First-principles data

Formula & Symmetry & System & Method & Remark & Result \\
\hline
VZr$_{2}$N$_{3}$ (010) surface & Immm, No. 71 & 4.5 Å thick layer & r2SCAN meta-GGA & - & computed electronic band gap 0.00 eV \\
Hg$_{2}$PoTe & P4/mmm, No. 123 & As dopant on a Po site, substitution level 1/8 & DFT (PBEsol) & - & mean density of states in a window of roughly ±0.4 eV centred on E$_{F}$ 0.547 states/eV per atom \\
CuIr$_{3}$La$_{4}$ & Pmm2, No. 25 & neutral Ir vacancy (site 3 of 3), 32-atom supercell & HSE12s & - & mean density of states in a window of roughly ±0.4 eV centred on E$_{F}$ 0.534 states/eV per atom \\
Ni3Sn2Sb & Cmcm & - & DFT (PBEsol) & - & lowest zone-centre optic mode frequency (negative when imaginary) 81.94 1/cm \\
GaPd$_{2}$Sc$_{2}$ (001) surface & Immm, No. 71 & 11.5 Å thick layer & DFT (PBEsol) & - & mean density of states in a window of roughly ±0.2 eV centred on E$_{F}$ 0.668 states/eV per atom \\
HgCa$_{2}$Br$_{6}$ & C2/m, No. 12 & isolated sheet, 1-layer-thick film & rVV10 & - & cleaving energy 0.23 J m⁻² \\
ZnBeTe$_{2}$ (010) surface & Pna2$_{1}$, No. 33 & 8.2 Å thick layer & PBEsol+U & - & computed electronic band gap 2.30 eV \\
SnGe$_{3}$ & R-3m, No. 166 & Si dopant on a Sn site, substitution level 1/8 & BEEF-vdW & - & mean density of states in a window of roughly ±0.4 eV centred on E$_{F}$ 0.068 states/eV per atom \\
zincblende SiC & - & Au dopant on a Si site, substitution level 1/27 & DFT (PBEsol) & doubtful & M$_{tot}$ per cell 0.177 μ_B; highest spin magnetic moment among all atomic sites 0.022 μ_B \\
WNbGeSi$_{3}$ & P4mm, No. 99 & neutral N at an interstitial site, 24-atom supercell & MS-PBEl & - & mean density of states in a window of roughly ±0.4 eV centred on E$_{F}$ 0.319 states/eV per atom \\
Cd$_{3}$Se$_{2}$Te (010) surface & Imm2, No. 44 & 6.6 Å thick layer & DFT-LDA & doubtful: it includes the strain energy of another functional's geometry & surface energy σ 0.51 J m⁻² \\
dhcp FeH (11-20) surface & P6$_{3}$/mmc, No. 194 & 3.9 Å thick layer & DFT (PBEsol) & - & surface energy σ 2.41 J m⁻² \\